First-principles data

[r2SCAN meta-GGA] boron-doped tetragonal ZrO2 (space group P42/nmc) with B on 6.25% of its cation sites and compensating vacancies on 1.56% of its O sites, cell and ions relaxed to zero stress, single Zr30B2O63 SQS cell (remark: the same calculation in r2SCAN+rVV10 missed its lab check; the tetragonal cell is distorted, and is tetragonal only on average): ⟨ε^S⟩, static relative permittivity = 30.3, lowest principal static κ at fixed strain = 26.5, second-largest principal static permittivity at constant strain = 30.2, highest principal component of the static clamped-strain permittivity = 34.2
[one-shot HSE06 on r2SCAN+rVV10 orbitals and geometries] freestanding ZrO2 membrane with (100) faces and 6 cation layers, derived from the polar oIII polymorph (Pca2_1), bulk P ∥ c, 1×2 cell, adsorbate-free (remark: not checked against measurements; the k-mesh can miss a band edge): VBM depth below the mean vacuum level of the two faces = 8.34 eV, electron affinity χ (two-surface average) = 3.12 eV, calculated band gap (counting any surface states) = 5.2 eV
[r2SCAN meta-GGA] InGaZnO4 (amorphous, low density, 4.75 g/cm³), In atom (bonded to 4 O; to 5 O without the defect; 2.27 Å from the defect) at an O vacancy (charge 0; the missing O was bonded to 3 In; nearest metals In at 1.8 Å, In at 1.9 Å, In at 2.3 Å, Ga at 3.2 Å and Zn at 3.6 Å) (remark: not checked against measurements; a learned potential made the glass; with the core hole its sign may differ): In 1s XPS binding energy shift (initial-state approximation) referenced to the mean of all In sites in the defect-free film = 0.73 eV, In 1s binding energy shift in the initial-state approximation, relative to the same atom without the defect = 0.48 eV
[r2SCAN on HSE06 geometries] Si2N2O (space group Cmc21), P on Si's site, charge -2, spin 1/2, about C1 symmetry, nucleus: Si with 1 O at 1.62 Å and 3 N at 1.72 to 1.74 Å, 2.74 Å from the atom with the most spin (remark: this charge is never the stable one; the isotropic part lacks core polarization): isotropic HFCC of ²⁹Si = -10.9 MHz, axial spin-dipolar term b of the ²⁹Si A-tensor (A∥ = a_iso + 2b) = -0.85 MHz
[r2SCAN meta-GGA] near-interface arsenic dangling bond (backed by two gallium atoms and one aluminum atom) in a stack of Al2O3 on arsenic-terminated GaAs(001), 1.0 Å into the GaAs from interface 2, the lower As-terminated (001) face of GaAs against Al2O3, total charge 0, reaction: As• + H2O → As-OH + H (remark: one path at one site in one model; the released atom ends up bonded, not free; an end point may not be fully relaxed; the path dips below its start; the reactants have a lower arrangement; the products have a lower arrangement; not checked against measurements): reaction energy, ΔE = 1.04 eV
[harmonic transition-state theory on rev-vdW-DF2] surface reaction CH2CHC(ads) + O(ads) → CHCHC(ads) + OH(ads) on Co(0001) (remark: this method missed its lab check on barriers): log10 of the forward rate constant in s⁻¹ at 200 °C, per site at unit coverages = 1.6, log10 of the forward rate constant in s⁻¹ at 300 °C, per site at unit coverages = 3.6, log10 of the forward rate constant in s⁻¹ at 400 °C, per site at unit coverages = 5.0, log10 of the reverse rate coefficient in s⁻¹ per surface site at 300 °C, for unit coverages of the reacting species = 5.4
[HSE06 ΔSCF on r2SCAN geometries] bixbyite In2O3 (space group Ia-3, no. 206), Ti at the In position (Ti_In), charge +1, on the In site with 6 O at 2.13 to 2.23 Å, atom: In with 6 O at 2.16 to 2.28 Å, 3.4 Å from the defect (remark: such values missed their lab check, which had only other elements): indium 3d core-electron binding energy minus its value at the same site in the defect-free lattice = 0.42 eV, In 3d core-level binding energy shift relative to the average over In sites in the perfect crystal = 0.37 eV
[ωB97M-V//r2SCAN+rVV10] non-crystalline HfO2 with 6.7 surface OH groups per square nanometer, reaction Hf(NMe2)4 → HfC8H24N4(H)* (in which the surface's O-H bond parts, with what it took from the surface in brackets; Hf(NMe2)4 = tetrakis(dimethylamido)hafnium) at a full inhibitor layer of butanethiol (bound by BuSH + OH* → C4H9S* + H2O; 3.3 per nm²), lateral cell area: 1.19 nm² (remark: not checked against measurements; one patch of a glass that a learned potential made): ΔEr for forming the adsorbed products from the non-interacting reactants = -1.96 eV
[HSE06 hybrid DFT] threefold-coordinated Si atom with one dangling bond and three O neighbours, near the interface between SiO2 and Si0.75Ge0.25(110) strained to the Si lattice, 4.3 angstroms inside the SiO2 (amorphous) from interface 2 (remark: one site in one model; this method missed its lab check): (+1/0) charge transition level above the VBM of Si0.75Ge0.25 = 0.57 eV, conduction band minimum of Si0.75Ge0.25 minus the (+1/0) charge transition level = 0.33 eV, defect level (+1/0) above EV of a-SiO2 = 4.43 eV, thermodynamic transition level (+1/0), energy below the conduction band minimum of amorphous SiO2 = 3.04 eV
[ωB97M-V//r2SCAN+rVV10] Ta(NtBu)(NEt2)3 adsorbed on amorphous Al2O3 with 7.2 OH per nm², coverage 0.45 per nm², reacted: TaC16H41N4 (with H2 from the surface, on O) (remark: not checked against measurements; one small patch, and a learned potential made the glass; the surface is metastable, as it has a lower form; other products may be lower): energy of reactive adsorption from the gas phase, negative for exothermic adsorption = -2.30 eV
[rev-vdW-DF2] H2O(ads) on TiN(111) with NH termination, one NH on every next nitrogen lattice site, molecularly adsorbed at 1.08 per nm² (remark: not checked against measurements; an idealized termination): binding energy to the surface (negative if bound) = -0.26 eV
[r2SCAN + dilute-defect thermodynamics] RuSi (space group Pm-3m, no. 221), Ru antisite on the Si site (Ru_Si) (remark: not checked against measurements): apparent activation energy of defect formation at 300 °C in the perfectly stoichiometric compound = 4.51 eV, E_f^eff (300 °C, 0.2 at.% excess Ru) = 3.62 eV, E_f^eff (300 °C, 0.2 at.% excess Si) = 5.41 eV
[r2SCAN on r2SCAN+rVV10 geometries] amorphous SiO2 after drying, with 1.4 free OH/nm² and exposed, strained Si centers, C atom (in C6H15O3Si; bonded to 2 H, O and C; one of 3 alike) of reacted Si(OEt)4 (split into C6H15O3Si (on O) and C2H5O (on Si)), θ = 0.69 nm⁻² (remark: one small patch, and a learned potential made the glass; the surface is metastable, as it has a lower form; other products may be lower): Bader charge on C in the ground state = 0.48 e, atoms-in-molecules (AIM) charge on C with the core vacancy present and its charge counted = -0.57 e, Bader electron gain ΔN of the adsorbate in response to core ionization (overestimates the transferred charge) = 0.07, full span of initial-state C 1s XPS shifts within the set of like atoms (highest − lowest) = 0.26 eV
[r2SCAN+rVV10 with HSE06 band edges] tungstenite (WS2) (space group P63/mmc, no. 194), Ge at the S position (Ge_S), Δμi = 0 for all elements, relative to the elemental phases (remark: not checked against measurements): E_form (EF at midgap) = 3.35 eV, equilibrium charge state for a mid-gap Fermi level = -1 e
[PBEsol on r2SCAN geometries] W2C (space group P-31m, no. 162), Co at the C position (Co_C), lowest-energy inequivalent site (remark: not checked against measurements): heat of solution of cobalt (references: bulk Co, diamond-phase carbon) = 3.49 eV
[r2SCAN+rVV10//rev-vdW-DF2] dissociation of adsorbed CH2CO into adsorbed CH2C and O on Cu(111) (remark: not checked against measurements): ΔE of reaction with adsorbates at infinite separation = 0.20 eV
[PBE0-D3(BJ)] gas-phase reaction InCl2(NHiPr) → InHCl2 + HN=CMe2: size of the imaginary frequency along the reaction coordinate at the transition state = 870 cm⁻¹, breaking C-H bond length in the transition state = 1.610 Å, breaking In-N bond length in the transition state = 2.160 Å, internuclear distance of the partially formed In-H bond in the activated complex = 1.898 Å
[ωB97M-V/SMD//B3LYP-D4 with no outer waters] aqueous [Ir(NH3)2(H2O)4]⁴⁺, octahedral, doublet: HOMO eigenvalue = -12.660 eV, lowest unoccupied molecular orbital (LUMO) energy (state may be diffuse) = -4.184 eV, solvation energy ΔE_solv in implicit solvent = -3414.5 kJ/mol, electric dipole moment with respect to the center of mass = 3.05 D
[r2SCAN-D4/SMD//B3LYP-D4] aqueous cleavage of the Si-O bond of Si(C3H7)(OH)2-OSiH3 (a cluster model of a low-k film or a silane's monolayer) by HF with H3O⁺, associative mechanism, 3 additional explicit waters, preformed etchant complex at 1 mol/L (remark: this method missed its lab check): ΔG of the reactant complex vs. separated reactants (25 °C) = 20.6 kJ/mol, Gibbs activation energy ΔG‡ of TS1 measured from the separate reactants (3 H transfers with formation of the Si-F bond, 25 °C) = 66.6 kJ/mol, Gibbs energy change from the separated reactants to the first intermediate (adduct) at 25 °C = 31.3 kJ/mol, free energy of the second transition state (2 hydrogen transfers) with respect to the isolated reactants at 25 °C = 51.5 kJ/mol, ΔG(separated reactants → adduct Int2) at 25 °C = 55.3 kJ/mol, Gibbs free energy change from the separated reactants to the product complex at 25 °C = 5.4 kJ/mol
[rev-vdW-DF2] the reaction Si(CH3)2(OH)* → Si(CH3)(OH)* + CH3* on Mo(110) (remark: this method missed its lab check): forward barrier Ea,fwd, referenced to the adsorbed reactant = 0.52 eV
[HISS] diamond cubic Si (space group Fd-3m), S on Si's site next to a vacancy of Si, net spin 0 μB at charge 0 and 1 μB at charge -1 (remark: the spin is unsure; a lower electronic state was found; the carrier changes its orbital on the way; such barriers missed their lab check, and real ones can be far lower): classical electron capture barrier at charge 0 from the configuration coordinate diagram = 0.00 eV, activation barrier for capture of an electron at charge 0, Marcus model = 0.00 eV
[r2SCAN meta-GGA] amorphous InGaZnO_x (In/Ga/Zn molar ratio 1/3/6), O atom (neighbours Ga at 1.84 Å (which has 3 O), Ga at 1.93 Å (5 O), In at 2.14 Å (5 O); 5.65 Å from the defect) at an O vacancy holding one H (charge 0; as H on metal; the missing O was bonded to 1 Ga and 3 Zn; nearest metals Ga at 1.8 Å, Zn at 2.0 Å, Zn at 2.0 Å, Zn at 2.6 Å and In at 3.3 Å) (remark: a learned potential made the glass; this form is never the stable one in HSE06): l = 0 component of the spin population in the atom's PAW augmentation sphere = 0.006 electrons, p spin population ρp inside the atom's PAW sphere = 0.078 electrons
[r2SCAN meta-GGA] oxygen interstitial close to the amorphous Al2O3/amorphous InGaZnO4 interface, 0.5 Å deep in the amorphous InGaZnO4 measured from interface #1, number of bonds: 1 to O for charge +2 e, 2 to Ga and 1 to Zn for charge -2 e (remark: one site in one model; shallow levels aren't counted; includes a wider rearrangement of the stack; the defect moves or rebonds away from this site): most stable defect charge state with the Fermi energy at the amorphous InGaZnO4 valence-band edge = 2 e, stable charge state with the Fermi level at the conduction band minimum of a-InGaZnO4 = -2 e
[transition-state theory on CCSD(T)//PBE0-D3(BJ) with Lindemann falloff] the gas-phase reaction Al(CH3)BrCl → AlBr + CH3Cl (remark: the same calculation in ωB97M-V missed its lab check on main-group rates): lg(k/s⁻¹) at 300 °C in 100 Pa of N2 = -26.0